Computed values

With DFT (r2SCAN), we obtain for La$_{3}$As$_{2}$Se (space group Immm) an electronic density of states near the Fermi level (within about 0.2 eV) of 0.305 states/eV per atom. With AM05, we obtain for MgCu2Ga (space group P4/mmm) an electronic density of states near the Fermi level (within about 0.2 eV) of 0.268 states/eV per atom and a mean Fermi velocity ⟨v$_{F}$⟩ of 10.78 10⁵ m/s.